1. La₅Sb₄S in I4/m, #87: r2SCAN+rVV10 stiffness coefficient c11 134 GPa, stiffness coefficient c12 33.7 GPa, stiffness coefficient c13 16.6 GPa, stiffness coefficient c33 149 GPa, stiffness coefficient c44 22.2 GPa, stiffness coefficient c66 37.9 GPa
2. TaSbO5 in C2/c: r2SCAN stiffness coefficient c46 -6.6 GPa
3. PdPtBi₂ in P3̄m1, #164: r2SCAN stiffness coefficient c11 136 GPa, stiffness coefficient c12 93.6 GPa, stiffness coefficient c13 87.7 GPa, stiffness coefficient c33 155 GPa, stiffness coefficient c44 35.1 GPa, stiffness coefficient c14 -0.3 GPa
4. La₂Pt₂Ga in Cmmm, #65: r2SCAN stiffness coefficient c44 18.0 GPa, stiffness coefficient c55 44.5 GPa, stiffness coefficient c66 32.3 GPa
5. Ca₂Fe₂Ge₂N in C2/m, #12: r2SCAN stiffness coefficient c44 67.9 GPa, stiffness coefficient c55 53.3 GPa, stiffness coefficient c66 54.0 GPa, stiffness coefficient c15 6.8 GPa, stiffness coefficient c25 4.0 GPa, stiffness coefficient c35 -4.6 GPa
6. LaCoC2 in Amm2: r2SCAN stiffness coefficient c44 125 GPa, stiffness coefficient c55 67.1 GPa, stiffness coefficient c66 66.9 GPa
7. Sc₆Pt₅ in Immm, #71: r2SCAN stiffness coefficient c44 47.2 GPa, stiffness coefficient c55 33.4 GPa, stiffness coefficient c66 51.0 GPa
8. CuNiCoS₄ in Imma, #74: r2SCAN stiffness coefficient c11 192 GPa, stiffness coefficient c12 78.7 GPa, stiffness coefficient c13 85.1 GPa, stiffness coefficient c22 189 GPa, stiffness coefficient c23 87.7 GPa, stiffness coefficient c33 183 GPa